Simulation summary

CuMg$_{2}$(PO$_{4}$)$_{2}$ (#2) by r2SCAN meta-GGA → energy above hull (E$_{hull}$) 0.0 meV per atom, cohesive energy (E$_{coh}$) 5.30 eV/atom, crystal density 3.50 g cm⁻³
NpH$_{2}$Br$_{8}$ (#12) by r2SCAN+rVV10 shifted to the HSE06 gap → theoretical optical absorption onset relative to E$_{g}$ 0.15 eV, direct absorption edge (α = 10 μm⁻¹) 1.96 eV, optical absorption coefficient for vertical transitions at a wavelength of 589 nm 33 per μm, ideal solar cell efficiency for a 0.5 μm thick absorber with direct absorption only 24.3 %